| formula | symmetry | functional | formation energy [eV/atom] | measured |
|---|---|---|---|---|
| Ba2Co2O5 | Pba2 | r²SCAN+U | -2.02 | - |
| FeTh3 | #63 | DFT (LDA) | -0.11 | - |
| CuNiO2 | #12 | r²SCAN+U | -1.01 | - |
| HgNa2Pd | #216 | DFT (r2SCAN) | -0.20 | - |
| CaPdF6 | R-3 | hybrid DFT (HSE06) | -2.41 | - |
| Sr2Sc2B4O11 | P-1 | DFT-PBE | -2.93 | - |
| high-temperature BaO3Si | - | r²SCAN+rVV10 | -3.27 | formation enthalpy -1610 kJ/mol |
| F4HgRb2 | #38 | hybrid DFT (HSE06) | -2.22 | - |